First-principles data

When the (100) facet of tetragonal V-Ni compound V8Ni in No. 139 (17.4 Å thick) is calculated with DFT (r2SCAN), the computed energy band gap is 0.00 eV.